Compound	Symmetry	Functional	Result
Ba7Sr	Fm-3m	r2SCAN	elastic constant (C11) 9.9 GPa; elastic constant (C12) 7.7 GPa; elastic constant (C44) 8.5 GPa
K2(HF)4(HF2)F	P2_1/c	r2SCAN	elastic constant (C11) 33.7 GPa; elastic constant (C12) 14.1 GPa; elastic constant (C13) 16.2 GPa; elastic constant (C22) 29.4 GPa; elastic constant (C23) 12.8 GPa; elastic constant (C33) 36.0 GPa
gold difluoride	Immm	r2SCAN+rVV10	elastic constant (C11) 237 GPa; elastic constant (C12) 29.6 GPa; elastic constant (C13) 22.9 GPa; elastic constant (C22) 39.0 GPa; elastic constant (C23) 27.5 GPa; elastic constant (C33) 33.9 GPa
SrCu2Zn3	P6/mmm	r2SCAN	elastic constant (C11) 103 GPa; elastic constant (C12) 48.7 GPa; elastic constant (C13) 64.2 GPa; elastic constant (C33) 124 GPa; elastic constant (C44) 37.7 GPa
La2AgGaS5	Cmc2_1	r2SCAN	elastic constant (C44) 23.5 GPa; elastic constant (C55) 38.8 GPa; elastic constant (C66) 31.1 GPa
Sc3MgN	C2/m	r2SCAN	elastic constant (C46) -17.4 GPa
NdCr4Al8	I4/mmm	r2SCAN	elastic constant (C11) 228 GPa; elastic constant (C12) 28.9 GPa; elastic constant (C13) 41.3 GPa; elastic constant (C33) 184 GPa; elastic constant (C44) 87.8 GPa; elastic constant (C66) 72.0 GPa
LaIn3Te4	R-3m	r2SCAN+rVV10	elastic constant (C11) 53.9 GPa; elastic constant (C12) 24.3 GPa; elastic constant (C13) 30.2 GPa; elastic constant (C33) 46.5 GPa; elastic constant (C44) 18.1 GPa; elastic constant (C14) -5.7 GPa
ordered Ba0.2Sr0.8O	C2/m	r2SCAN	elastic constant (C44) 50.8 GPa; elastic constant (C55) 54.3 GPa; elastic constant (C66) 57.3 GPa; elastic constant (C15) -2.3 GPa; elastic constant (C25) -4.4 GPa; elastic constant (C35) 4.9 GPa
Ba2CaV2Si4O14	P1	r2SCAN+U	elastic constant (C24) -10.5 GPa; elastic constant (C25) 5.4 GPa; elastic constant (C26) 4.1 GPa; elastic constant (C34) 4.3 GPa; elastic constant (C35) 6.4 GPa; elastic constant (C36) 3.0 GPa
La12Ni6Zn	Im-3	r2SCAN	elastic constant (C11) 60.9 GPa; elastic constant (C12) 26.7 GPa; elastic constant (C44) 11.1 GPa
neodymium hydroxide sulfate	P2_1/c	r2SCAN	elastic constant (C44) 35.7 GPa; elastic constant (C55) 63.9 GPa; elastic constant (C66) 35.9 GPa; elastic constant (C15) -1.2 GPa; elastic constant (C25) 7.3 GPa; elastic constant (C35) -6.4 GPa